C6H6(ads) on Si-terminated t-WSi2(112) with preadsorbed Si (14.5 nm⁻²), 1.24 nm² of surface per periodic cell by rev-vdW-DF2 (remark: this method missed its lab check on clean surfaces; the layer rearranges into a lower form than its reference; an adsorbed state may be short-lived; the search may have missed a lower arrangement of the layer) → adsorption energy (negative if bound) -0.93 eV, change in adsorption energy from the clean surface (positive if weaker) 0.07 eV
reaction Hf(cyclo[C(CH2)CHCHCHCH])* → Hf* + cyclo[C(CH2)CHCHCHCH]* on Hf/N-terminated HfN(100) by RPBE//rev-vdW-DF2 (remark: DFT didn't follow the whole path) → activation barrier from the adsorbed reactant 2.13 eV